At the DFT (PBEsol) level, Mg3Sb2P4 in P-43m ((001) in-plane biaxial strain of +1.2%) shows a ρ_calc of 3.182 g cm⁻³, a ⟨d_NN⟩ of 2.643 angstrom, a d_min(Sb–first shell) of 2.635 angstrom, a longest center-to-vertex distance in the Sb coordination polyhedron of 2.671 angstrom and a strain component in the direction normal to (001) of -1.508 %.
According to DFT (PBEsol), intermetallic HfZr in Pm-3m has a ρ_calc of 10.42 g cm⁻³, a ⟨d_NN⟩ of 3.034 angstrom, a lattice parameter a of 3.503 angstrom and a shortest Zr–X distance (X any atom) of 3.034 angstrom.